Computed values

## amorphous Al2O3 with 7.2 OH/nm², reaction WF6 → WF5* + F* at a full inhibitor layer of aniline (bound by aniline + OH* → C6H6N* + H2O; 4.5 per nm²), slab cell with a surface area of 1.11 nm²
r2SCAN+rVV10 results
remark: one patch of a glass that a learned potential made; the slab has a lower form
transition-state Bader charge of the reacting Al atom: 2.60 e
transition-state Bader charge of the reacting O atom: -1.46 e
transition-state Bader charge of the reacting W atom: 3.17 e
transition-state Bader charge of the reacting F atom: -0.86 e